DFT results

1. RaBrCl [Pnma]: r²SCAN + SOC valence-band spin splitting Δ_v 0.00 meV, VB spin-splitting coefficient α 0.00 eV Å, spin-splitting energy ΔE (CB) 0.00 meV, conduction-band spin-splitting coefficient α 0.00 eV Å
2. Rb3KTl4Cl8 [R-3m]: r²SCAN + SOC valence-band spin splitting Δ_v 0.00 meV, VB spin-splitting coefficient α 0.00 eV Å, spin-splitting energy ΔE (CB) 0.00 meV, conduction-band spin-splitting coefficient α 0.00 eV Å
3. CaCeO2Te [I4mm]: r²SCAN + SOC valence-band spin splitting Δ_v 14 meV, VB spin-splitting coefficient α 0.33 eV Å, spin-splitting energy ΔE (CB) 75 meV
4. CaAg2MgF6 [P21/c]: r²SCAN + SOC valence-band spin splitting Δ_v 0.00 meV, VB spin-splitting coefficient α 0.00 eV Å, spin-splitting energy ΔE (CB) 0.00 meV, conduction-band spin-splitting coefficient α 0.00 eV Å
5. RbP2IO8 [C2/m]: r²SCAN + SOC valence-band spin splitting Δ_v 0.00 meV, VB spin-splitting coefficient α 0.00 eV Å, spin-splitting energy ΔE (CB) 0.00 meV, conduction-band spin-splitting coefficient α 0.00 eV Å
6. Ra3Zr2S7 [I4/mmm]: r²SCAN + SOC valence-band spin splitting Δ_v 0.00 meV, VB spin-splitting coefficient α 0.00 eV Å, spin-splitting energy ΔE (CB) 0.00 meV, conduction-band spin-splitting coefficient α 0.00 eV Å
7. C4H20B20Te4 [P-1]: r²SCAN + SOC valence-band spin splitting Δ_v 0.00 meV, VB spin-splitting coefficient α 0.00 eV Å, spin-splitting energy ΔE (CB) 0.00 meV, conduction-band spin-splitting coefficient α 0.00 eV Å
8. C20H22F4I2N4O2 [P-1]: r²SCAN + SOC valence-band spin splitting Δ_v 0.00 meV, VB spin-splitting coefficient α 0.00 eV Å, spin-splitting energy ΔE (CB) 0.00 meV, conduction-band spin-splitting coefficient α 0.00 eV Å